Computed values

Q: What does GFN1-xTB (tight binding) give for face-centered cubic Nb (remark: doubtful: the cell is unstable against strain in DFT)?
A: The elastic constant C11 is 24.97 GPa, the elastic constant C12 is 119.4 GPa and the elastic constant C44 is -39.32 GPa.